transition-state theory on rev-vdW-DF2//r²SCAN+rVV10 gives the reaction O-[C6H11]* + MoO2Cl2 → O-MoOCl2(O[C6H11])* at a full inhibitor layer of 3-hexyne (bound by hexyne + H* → C6H11*; 2.5 per nm²), less one molecule per cell, on a-HfO2 with an OH site density of 6.7 sites/nm² (at a gas pressure of 10 Pa, in a 1.19 nm² simulation cell) (remark: not checked against measurements; from a constrained structure, not a true saddle; one patch of a glass that a learned potential made; with estimated vibrations) a lg(k/s⁻¹) for the reaction starting from the adsorbed state, 400 °C of 2.0.